DFT results

r2SCAN+rVV10 with independent particles and HSE06's gap predicts that Be(BF$_4$)F (Cc) (gap: HSE06, wavelength: 150, thickness: 500) has a variation of the optical absorption onset with polarisation of 0.12 eV, an α(150 nm) of 0.00 per μm, an electronic contribution to the relative permittivity at the independent-particle level of 1.76 and an Abbe coefficient of 162.1.
r2SCAN with independent particles and HSE06's gap predicts that Ba2NiO3 (Immm) (gap: HSE06, wavelength: 589, thickness: 500) has a variation of the optical absorption onset with polarisation of 0.08 eV, an α(589 nm) of 0.00 per μm, a theoretical maximum solar cell efficiency for a film 500 nm thick of 1.6 % and an electronic contribution to the relative permittivity at the independent-particle level of 4.39.
r2SCAN+rVV10 with independent particles and r2SCAN+rVV10's gap gives K$_4$HfTe$_3$Cl$_2$ (Cmcm) (gap: own, wavelength: 589, thickness: 500) a variation of the optical absorption onset with polarisation of 0.66 eV, an α(589 nm) of 1.73 per μm, a theoretical maximum solar cell efficiency for a film 500 nm thick of 18.0 % and an electronic contribution to the relative permittivity at the independent-particle level of 6.75.
r2SCAN with independent particles and HSE06's gap predicts that zinc silicate-II (gap: HSE06, wavelength: 589, thickness: 500) has a variation of the optical absorption onset with polarisation of 0.05 eV, an α(589 nm) of 0.00 per μm, a theoretical maximum solar cell efficiency for a film 500 nm thick of 0.0 %, an electronic contribution to the relative permittivity at the independent-particle level of 3.00 and an Abbe coefficient of 51.8.
r2SCAN+rVV10 with independent particles and HSE06's gap predicts that IrReAs$_2$Te$_2$ (P2$_1$) (gap: HSE06, wavelength: 589, thickness: 500) has a variation of the optical absorption onset with polarisation of 0.20 eV, an α(589 nm) of 30.23 per μm, a theoretical maximum solar cell efficiency for a film 500 nm thick of 23.5 % and an electronic contribution to the relative permittivity at the independent-particle level of 19.08.
an independent-particle absorption spectrum (r2SCAN, shifted to G0W0's gap) gives BaGaSnH (P-3m1) a variation of the optical absorption onset with polarisation of 0.02 eV, a theoretical maximum solar cell efficiency for a film 500 nm thick of 16.7 %, an α(1064 nm) of 8.74 per μm, a birefringence at 1064 nm of 0.886, a n at 1064 nm of 4.35 and a theoretical blueshift of the optical absorption onset from the electronic band gap of 0.13 eV.
r2SCAN with independent particles and HSE06's gap predicts that Ba$_2$SrNbO$_5$(OH) (P1) (gap: HSE06, wavelength: 1064, thickness: 500) has a variation of the optical absorption onset with polarisation of 0.21 eV, an α(1064 nm) of 0.00 per μm, an electronic contribution to the relative permittivity at the independent-particle level of 3.75 and an Abbe coefficient of 35.5.
r2SCAN with independent particles and HSE06's gap gives Sr$_2$SnTe$_3$ (Imm2) (gap: HSE06, wavelength: 589, thickness: 500) a variation of the optical absorption onset with polarisation of 0.96 eV, an α(589 nm) of 22.85 per μm, a theoretical maximum solar cell efficiency for a film 500 nm thick of 32.7 % and an electronic contribution to the relative permittivity at the independent-particle level of 9.40.
r2SCAN+rVV10 with independent particles and HSE06's gap gives BaSrTh2N4 (P-6m2) (gap: HSE06, wavelength: 589, thickness: 500) a variation of the optical absorption onset with polarisation of 0.22 eV, an α(589 nm) of 4.58 per μm, a theoretical maximum solar cell efficiency for a film 500 nm thick of 23.2 % and an electronic contribution to the relative permittivity at the independent-particle level of 6.92.
r2SCAN with independent particles and G0W0's gap predicts that As2O5 (P212121) (gap: G0W0, wavelength: 230, thickness: 500) has a variation of the optical absorption onset with polarisation of 0.16 eV, an α(230 nm) of 0.34 per μm, an electronic contribution to the relative permittivity at the independent-particle level of 3.10 and an Abbe coefficient of 54.4.
r2SCAN with independent particles and HSE06's gap gives AlSbI (P-3m1) a variation of the optical absorption onset with polarisation of 0.57 eV.
r2SCAN+rVV10 with independent particles and HSE06's gap predicts that lithium tetrachlorogallate (I$\bar{4}$) (gap: HSE06, wavelength: 589, thickness: 500) has a variation of the optical absorption onset with polarisation of 0.02 eV, an α(589 nm) of 0.00 per μm, an electronic contribution to the relative permittivity at the independent-particle level of 2.80 and an Abbe coefficient of 45.5.
r2SCAN+rVV10 with independent particles and G0W0's gap predicts that MgTiCl$_6$ (R3) (gap: G0W0, wavelength: 238, thickness: 500) has a variation of the optical absorption onset with polarisation of 0.09 eV, an α(238 nm) of 58.69 per μm, a theoretical maximum solar cell efficiency for a film 500 nm thick of 0.0 %, an electronic contribution to the relative permittivity at the independent-particle level of 3.59 and an Abbe coefficient of 21.2.
r2SCAN with independent particles and HSE06's gap gives Ag$_5$Au$_3$S$_4$ (R$\bar{3}$m) (gap: HSE06, wavelength: 800, thickness: 500) a variation of the optical absorption onset with polarisation of 0.11 eV, an α(800 nm) of 0.00 per μm, a theoretical maximum solar cell efficiency for a film 500 nm thick of 16.5 % and an electronic contribution to the relative permittivity at the independent-particle level of 8.61.